Computed values

polar orthorhombic HfO2 (space group 29) with cation-site Ca at 6.25% and compensating O vacancies on 3.12% of the O sublattice, (111) film with εxx = εyy = -2% in the film plane, one quasirandom Hf30Ca2O62 supercell, monodomain, index 1 for the long axis, index 3 for the polarization direction relative to fluorite; r²SCAN+rVV10 (remark: not checked against measurements); effective d33 of a film clamped by its substrate, along the film normal -3.70 pm/V
Si(100)-(2×1) surface with every surface dimer terminated by one H per atom, etch step (*Si)2SiF2 + HF(g) + H2O(g) → (*Si)SiF3 + *SiH + H2O(g) (HF breaking the Si-Si back bond, with H2O as the proton's relay; once the site has reacted with 1 HF), simulation cell with a 1.18 nm² cross-section parallel to the surface; r²SCAN+rVV10 (remark: not checked against measurements); ΔEco-ads of the two molecules prior to reaction (negative means binding) -0.85 eV; ΔE (separated reactants → separated products) -1.29 eV; E(adsorbed products) − E(separated reactants) -1.41 eV; E_des of the gaseous product 0.12 eV
perovskite cell of 4 SrTiO3 units with co-substitution of 1 Sr by La and 1 Ti by Al, lowest arrangement found, (001) film clamped to the lattice of SrVO3, space group P2, pseudocubic axes a ≤ b; PBEsol on r²SCAN+rVV10 geometries (remark: not checked against measurements; for one orientation of the dopants); a-axis Born effective charge averaged over the Sr atoms 2.58 e; average Born dynamical charge of Sr along b 2.51 e; mean Born effective charge Z*cc of Sr 2.67 e; a-axis Born effective charge averaged over the La atoms 4.09 e; average Born dynamical charge of La along b 4.39 e; mean Born effective charge Z*cc of La 4.36 e
elementary step Ru(CH3)* + * → Ru* + CH3* on Ru(0001); r²SCAN+rVV10//rev-vdW-DF2 (remark: this method puts whole depositions too far uphill); energy change of the surface reaction, each species adsorbed on its own -0.13 eV
gas-phase dissociative ionization e⁻ + Rh(allyl)3 → Rh(allyl)2⁺ + allyl + 2 e⁻; PBE0-D3(BJ)//ωB97X-D3(BJ) (remark: not checked against measurements); thermodynamic energy threshold E_thr at 0 K 8.26 eV
gaseous InCl2(AsH3), name: (arsine)dichloroindium; ωB97X-D3(BJ); distance from central In to ligand Cl 2.370 Å; In–As interatomic distance 2.792 Å; narrowest As–In–Cl angle 88 °; largest angle subtended at In by As and Cl 89 °; Cl–In–Cl interatomic angle 114 °
Ni3Si4Zr2 (#64), at the r2SCAN equilibrium geometry, lattice constants ordered a < c < b; LAK + Boltzmann transport with a constant mean free path (remark: the same calculation in r2SCAN missed its lab check; so anisotropic that a polycrystal's value can lie far from the mean); apparent carrier concentration from the magnitude of the mean Hall coefficient at 295 K 1.87 ×10²² cm⁻³; ratio of Hall mobility to mean free path (in nm) at 295 K 1.59 cm²/(V s)
4H-SiC(0001), with one OH on each top Si atom, MoCl5 adsorbed, 0.98 nm² cell; r²SCAN+rVV10 (remark: on the hexagonally stacked one of this polytype's two terraces); Δμz of the cell on adsorption, with z along the outward normal and positive meaning positive end outward 0.28 e Å; ZPE correction to the adsorption energy 0.02 eV; ΔS_ads (harmonic, 250 °C, 1 bar) -170 J/(mol K)